Calculated properties

reaction intermediate of RhCl(PF₃)₂ + H₂ → RhH₂Cl(PF₃)₂ (oxidative addition, gas phase), on the singlet surface, new bonds made with the old ones still present | ωB97X-D3(BJ) | breaking H–H bond length: 0.81 angstrom | MBO of the breaking H–H bond: 0.74 | r(Rh–H) for the shorter of the bonds formed in the reaction: 1.82 angstrom | Mayer bond order of the shorter Rh-H bond formed in the reaction: 0.25 | rhodium–hydrogen distance of the longer bond formed during the reaction: 1.83 angstrom | Rh–H bond order (Mayer) for the longer of the bonds formed in the reaction: 0.25
an intermediate of the gas-phase oxidative addition Rh(EtCp) + H2 → RhH2(EtCp), triplet, with both the old and the new bonds | ωB97X-D3(BJ) | breaking H–H bond length: 0.87 angstrom | MBO of the breaking H–H bond: 0.64 | r(Rh–H) for the shorter of the bonds formed in the reaction: 1.72 angstrom | Mayer bond order of the shorter Rh-H bond formed in the reaction: 0.38 | rhodium–hydrogen distance of the longer bond formed during the reaction: 1.73 angstrom | Rh–H bond order (Mayer) for the longer of the bonds formed in the reaction: 0.38
the gas-phase abstraction SiH3N(CH3)2 + H → SiH3N(CH2)(CH3) + H2 | ωB97X-D3(BJ) | bond length d_H-H (new bond in product 2): 0.76 angstrom | MBO of the newly formed H–H bond in the second product: 1.00
activated complex in the gas-phase protolytic reaction between SiH(CH₃)₃ and CH₃OH that yields Si(CH₃)₃(OCH₃) and H₂, singlet reaction channel | ωB97X-D3(BJ) | forming H–H bond length: 1.19 angstrom | Mayer bond order (MBO) of the H–H bond being formed: 0.34
an intermediate of the gas-phase oxidative addition Rh(acac) + H2 → RhH2(acac), triplet, with both the old and the new bonds; acac: acetylacetonate | ωB97X-D3(BJ) | breaking H–H bond length: 0.87 angstrom | MBO of the breaking H–H bond: 0.61 | r(Rh–H) for the shorter of the bonds formed in the reaction: 1.71 angstrom | Mayer bond order of the shorter Rh-H bond formed in the reaction: 0.39 | rhodium–hydrogen distance of the longer bond formed during the reaction: 1.72 angstrom | Rh–H bond order (Mayer) for the longer of the bonds formed in the reaction: 0.41
transition state for the gas-phase silylation reaction AlH(CH₃)₂ + SiHCl₃ → Al(SiCl₃)(CH₃)₂ + H₂, singlet reaction channel | ωB97X-D3(BJ) | forming H–H bond length: 1.11 angstrom | Mayer bond order (MBO) of the H–H bond being formed: 0.31
transition state of the gas-phase silylation SiHCl3 + SiHCl3 → Si2Cl6 + H2, singlet reaction channel | ωB97X-D3(BJ) | forming H–H bond length: 1.00 angstrom | Mayer bond order (MBO) of the H–H bond being formed: 0.35
SiH₂N(CH₃)₂ + H₂ abstraction channel of the gas-phase H + SiH₃N(CH₃)₂ reaction | ωB97X-D3(BJ) | bond length d_H-H (new bond in product 2): 0.76 angstrom | MBO of the newly formed H–H bond in the second product: 1.00
transition state of the gas-phase protolysis MoH2Cp2 + HI → MoHCp2I + H2, singlet reaction channel | ωB97X-D3(BJ) | forming H–H bond length: 0.78 angstrom | Mayer bond order (MBO) of the H–H bond being formed: 0.79
activated complex in the gas-phase protolytic reaction between SiH₂Cl₂ and CH₃OH that yields SiHCl₂OCH₃ and H₂, singlet reaction channel | ωB97X-D3(BJ) | forming H–H bond length: 1.14 angstrom | Mayer bond order (MBO) of the H–H bond being formed: 0.35
formation of RuH(OH)F₄ from RuOF₄ and H₂ via gas-phase addition | ωB97X-V (remark: spin-contaminated; a species has a lower, rearranged form) | cleaved H-H bond distance in the product: 4.30 angstrom | Mayer bond order between the formerly bonded H atoms in the product: 0.00 | Ru-H distance in the product (new bond): 1.55 angstrom | Ru–H Mayer bond order in the product (new bond): 0.91 | H-O distance in the product (new bond): 0.99 angstrom | H–O Mayer bond order in the product (new bond): 0.95
RhH(CO)₄ + N₂H₄ → Rh(NH₂NH)(CO)₄ + H₂ (gas-phase protonolysis) | ωB97X-D3(BJ) | bond length d_H-H (new bond in product 2): 0.76 angstrom | MBO of the newly formed H–H bond in the second product: 1.00
transition state of the gas-phase silylation WH2Cp2 + SiH2Cl2 → WH(SiHCl2)Cp2 + H2, singlet reaction channel | ωB97X-D3(BJ) | forming H–H bond length: 1.20 angstrom | Mayer bond order (MBO) of the H–H bond being formed: 0.26
gas-phase reaction HN(CH3)2 + SiH(OSiH3)3 → H2 + Si(OSiH3)3(N(CH3)2), second reactant: a molecular model of a hydride; surface modeled: silica | ωB97X-D3(BJ) | H-H distance (new bond in the first product): 0.76 Å | H-H Mayer bond order (new bond in the first product): 1.00 | length of the new silicon–nitrogen bond in the second reaction product: 1.69 angstrom | BO_Mayer(Si–N) of the new bond in product 2: 1.21 | Hirshfeld charge of the reaction-site Si atom in the second product: 0.57 e
gas-phase abstraction NbH3Cp2 + H → NbH2Cp2 + H2 | ωB97X-D3(BJ) | bond length d_H-H (new bond in product 2): 0.76 angstrom | MBO of the newly formed H–H bond in the second product: 1.00
the transition state of the gas-phase silylation GeH4 + SiH4 → GeH3SiH3 + H2, singlet path | ωB97X-D3(BJ) | forming H–H bond length: 1.14 angstrom | Mayer bond order (MBO) of the H–H bond being formed: 0.27
gas-phase oxidative addition Ru(PhEt) + H2 → RuH2(PhEt), PhEt: ethylbenzene | ωB97X-D3(BJ) | cleaved H-H bond distance in the product: 1.88 angstrom | Mayer bond order between the formerly bonded H atoms in the product: 0.03 | Ru-H distance in the product (new bond): 1.60 angstrom | Hirshfeld charge at the Ru center of the product: 0.25 e
an intermediate of the gas-phase oxidative addition Ru(Me-amd)2(CO) + H2 → RuH2(Me-amd)2(CO), singlet, with both the old and the new bonds; Me-amd: N,N'-dimethylacetamidinate | ωB97X-D3(BJ) | breaking H–H bond length: 0.88 angstrom | MBO of the breaking H–H bond: 0.59 | r(Ru–H) for the shorter of the bonds formed in the reaction: 1.69 angstrom | Mayer bond order of the shorter Ru-H bond formed in the reaction: 0.41 | ruthenium–hydrogen distance of the longer bond formed during the reaction: 1.70 angstrom | Ru–H bond order (Mayer) for the longer of the bonds formed in the reaction: 0.39
formation of MoH(OH)Cl₃ from MoOCl₃ and H₂ via gas-phase addition | ωB97X-D3(BJ) | cleaved H-H bond distance in the product: 3.84 angstrom | Mayer bond order between the formerly bonded H atoms in the product: 0.00 | Mo-H distance in the product (new bond): 1.64 angstrom | Mo–H Mayer bond order in the product (new bond): 0.94 | H-O distance in the product (new bond): 0.97 angstrom | H–O Mayer bond order in the product (new bond): 0.93
oxidative addition (OA) saddle point of the gas-phase reaction RhH(CO)₃ + H₂ → RhH₃(CO)₃, step 1 of 2 on the singlet surface | ωB97X-D3(BJ) | breaking H–H bond length: 0.77 angstrom | MBO of the breaking H–H bond: 0.92 | r(Rh–H) for the shorter of the bonds formed in the reaction: 2.36 angstrom | Mayer bond order of the shorter Rh-H bond formed in the reaction: 0.08 | rhodium–hydrogen distance of the longer bond formed during the reaction: 2.86 angstrom | Rh–H bond order (Mayer) for the longer of the bonds formed in the reaction: 0.07
gas-phase reaction CH3CH2SH + SiH(OSiH3)3 → H2 + Si(OSiH3)3(SCH2CH3), second reactant: a molecular model of a hydride; surface modeled: silica | ωB97X-D3(BJ) | H-H distance (new bond in the first product): 0.76 Å | H-H Mayer bond order (new bond in the first product): 1.00 | length of the new silicon–sulfur bond in the second reaction product: 2.11 angstrom | BO_Mayer(Si–S) of the new bond in product 2: 1.16 | Hirshfeld charge of the reaction-site Si atom in the second product: 0.52 e
transition state for the gas-phase addition reaction MoO₂Cl₂ + H₂ → MoH(O)(OH)Cl₂, singlet reaction channel | ωB97X-D3(BJ) | H–H distance of the bond being broken: 1.10 angstrom | Mayer bond order (MBO) of the H–H bond being broken: 0.32 | r(Mo–H) for the bond being formed: 1.83 angstrom | MBO of the forming Mo–H bond: 0.61 | r(H–O) for the bond being formed: 1.23 angstrom | MBO of the forming H–O bond: 0.41
the transition state of the gas-phase addition WOF4 + H2 → WH(OH)F4, singlet path | ωB97X-D3(BJ) | H–H distance of the bond being broken: 1.13 angstrom | Mayer bond order (MBO) of the H–H bond being broken: 0.32 | r(W–H) for the bond being formed: 1.87 angstrom | MBO of the forming W–H bond: 0.62 | r(H–O) for the bond being formed: 1.20 angstrom | MBO of the forming H–O bond: 0.43
oxidative addition reaction Co(CO)₃ + H₂ → CoH₂(CO)₃ in the gas phase | ωB97X-D3(BJ) (remark: a species has a lower, rearranged form; the path may end in a higher isomer of the product) | cleaved H-H bond distance in the product: 3.03 angstrom | Mayer bond order between the formerly bonded H atoms in the product: 0.10 | Co-H distance in the product (new bond): 1.52 angstrom | Co–H Mayer bond order in the product (new bond): 0.69 | Hirshfeld charge at the Co center of the product: -0.03 e